[r²SCAN] zinc blende AlP [F-43m, cubic], O at an interstitial site, electrically neutral (remark: its structure depends on the supercell's size): distance from O to P (the nearest P) = 1.58 Å, distance from O to Al (the nearest Al) = 1.69 Å, distance from O to Al (the 2nd nearest Al) = 2.99 Å, distance from O to Al (the 3rd nearest Al) = 3.04 Å, distance from O to P (the 2nd nearest P) = 3.04 Å